Computed values

Calculations on fcc Al(001) surface (d_slab = 8.0 Å) with GGA-PBE yield a work function Φ of 4.26 eV. Experiment gives it a work function of 4.41 eV (fcc, (001) face).